DFT results

DFT-r2SCAN predicts that Ni$_2$YTe$_3$ (P2$_1$/m) has an absorption of a small sphere in water (400 to 700 nm) of 19 μm²/μm³ and an absorption of a small sphere in water (700 to 1350 nm) of 14 μm²/μm³.